Computed values

r²SCAN run on ZrGa2PbO6 [R32] finished: computed smallest direct gap = 3.001 eV
HSE06@PBE run on ferroelectric lithium metatantalate finished: computed smallest direct gap = 5.653 eV; vs measured: smallest direct gap 4.9 eV (298 K)